First-principles data

With HSEsol, we obtain for Pd2Se3 in Cmcm a theoretical smallest direct gap of 1.006 eV.
Calculations on orthorhombic Ga₃N₂P (110) in Cmc2₁, no. 36 (10.2 Å thick layer) with HISS yield a theoretical smallest direct gap of 3.359 eV.
Calculations on the (100) surface of Sr2In2O5 in C2/m (9.6 Å film) with HSEsol yield a theoretical smallest direct gap of 3.106 eV.
With PBEsol, we obtain for trigonal MgBe₂N₂ in P-3m1, no. 164 a theoretical smallest direct gap of 5.033 eV.